gas-phase dissociative ionization e⁻ + HfCl3(NMe2) → HfCl3 + NMe2⁺ (rearranged) + 2 e⁻
functional: PBE0-D3(BJ)//ωB97X-D3(BJ)
remark: not checked against measurements
thermodynamic energy threshold E_thr at 0 K: 9.99 eV

tetragonal SrTiO3 in I4/mcm, vanadium (V, which isn't a vacancy) on Ti's site, charge -1, spin 1, about C1 symmetry, nucleus: Ti with 6 O at 1.85 to 2.04 Å, 3.87 Å from the atom with the most spin
functional: HSE06
remark: hardly checked against measurements for such a metal; some of the distortion may be the host's own
smallest-magnitude principal value of the ⁴⁷Ti hyperfine tensor: 0.98 MHz
⁴⁷Ti hyperfine matrix eigenvalue with the second-largest absolute value: 1.30 MHz
⁴⁷Ti principal hyperfine coupling constant (largest in magnitude): 1.33 MHz
core-polarization contribution to the ⁴⁷Ti isotropic hyperfine coupling: 0.71 MHz

dicobalt hexacarbonyl tert-butylacetylene adsorbed on amorphous Al2O3 with 7.2 F per nm², coverage 0.45 per nm², intact
functional: ωB97M-V//r2SCAN+rVV10
remark: not checked against measurements; one small patch, and a learned potential made the glass; the surface is metastable, as it has a lower form
energy of adsorption, negative when adsorption is favorable: -1.26 eV

cubic ordered In0.25Al0.75As in P-43m, No. 215, oxygen interstitial defect, an ordered alloy
functional: DD-RSH-CAM
remark: a lower state may be missing; a further charge may be stable; this method missed its lab check
lower end of the stable charge-state range: -2 e